{"formula": "CdHg3MgO5", "sg": "Cm, monoclinic", "xc": "MACE-MPA-0 (machine-learned potential)", "remark": "doubtful: the cell and its end members may not have kept one structure", "energy of mixing from MgCd4O5 and MgHg4O5 in the I4/m structure [meV/atom]": 12.51}
{"formula": "Cd2Hg2MgO5", "sg": "C2/m, monoclinic", "xc": "PBEsol", "remark": "doubtful: the cell and its end members may not have kept one structure", "energy of mixing from MgCd4O5 and MgHg4O5 in the I4/m structure [meV/atom]": 2.542}